Computed values

Arsenic incorporated on the selenium sublattice in ZnSe2O5 (Pbcn) was studied in the study of a defect (r2SCAN+rVV10, against HSE06's band edges, with one trapped carrier's self-interaction removed), where its dopant's formation energy in mid-gap equals 0.61 eV. Ge on As's site in Cs3Ta2As4O12Cl (P-1) was studied in the study of a defect (r2SCAN, against HSE06's band edges), where its dopant's formation energy in mid-gap equals 1.33 eV. Within the study of a defect (r2SCAN, against HSE06's band edges), sodium incorporated on the strontium sublattice in Sr2Bi2O7 (Imma) is found to have a dopant's formation energy in mid-gap of 1.97 eV. Within the study of a defect (r2SCAN+rVV10, against HSE06's band edges), indium incorporated on the tin sublattice in AgAlSn2S4 (P2_1/c) is found to have a dopant's formation energy in mid-gap of 0.56 eV. Within the study of a defect (r2SCAN+rVV10, against HSE06's band edges), Li on Be's site in BePtBr6 (P1) is found to have a dopant's formation energy in mid-gap of 0.68 eV. Within the study of a defect (r2SCAN+rVV10, against HSE06's band edges), potassium incorporated on the barium sublattice in BaLaHOF2 (P4/nmm) is found to have a dopant's formation energy in mid-gap of 1.44 eV. Within the study of a defect (r2SCAN, against HSE06's band edges, with one trapped carrier's self-interaction removed), Na on Zn's site in Cs8LiZn10AsS16 (P1) is found to have a dopant's formation energy in mid-gap of -0.11 eV. Calcium incorporated on the lanthanum sublattice in weberite-type La3NbO7 (Pnma) was studied in the study of a defect (r2SCAN, against HSE06's band edges), where its dopant's formation energy in mid-gap equals 0.10 eV. Within the study of a defect (r2SCAN, against HSE06's band edges, with one trapped carrier's self-interaction removed), antimony incorporated on the tellurium sublattice in Cs2CuNbOTe3 (P2_1/c) is found to have a dopant's formation energy in mid-gap of 1.34 eV. Within the study of a defect (r2SCAN+rVV10, against HSE06's band edges, with one trapped carrier's self-interaction removed), magnesium incorporated on the scandium sublattice in ScI2Cl (C2/m) is found to have a dopant's formation energy in mid-gap of 1.02 eV. Within the study of a defect (r2SCAN, against HSE06's band edges, with one trapped carrier's self-interaction removed), calcium incorporated on the lanthanum sublattice in La3VO7 (P6_3) is found to have a dopant's formation energy in mid-gap of 0.58 eV. Within the study of a defect (r2SCAN, against HSE06's band edges, with one trapped carrier's self-interaction removed), lithium incorporated on the zinc sublattice in K8Zn11GeS16 (C2) is found to have a dopant's formation energy in mid-gap of -0.19 eV. Within the study of a defect (r2SCAN+rVV10, against HSE06's band edges, with one trapped carrier's self-interaction removed), tin incorporated on the antimony sublattice in Cs2Sb2TeSe3 (P-1) is found to have a dopant's formation energy in mid-gap of 0.50 eV. Potassium incorporated on the barium sublattice in Ba2MgH2O2 (I4/mmm) was studied in the study of a defect (r2SCAN, against HSE06's band edges), where its dopant's formation energy in mid-gap equals 1.93 eV. Within the study of a defect (r2SCAN, against HSE06's band edges), sodium incorporated on the magnesium sublattice in Mg26SiTe27 (R3m) is found to have a dopant's formation energy in mid-gap of 0.01 eV. Lithium incorporated on the zinc sublattice in Zn2AsCl (I-42d) was studied in the study of a defect (r2SCAN+rVV10, against HSE06's band edges, with one trapped carrier's self-interaction removed), where its dopant's formation energy in mid-gap equals 1.43 eV.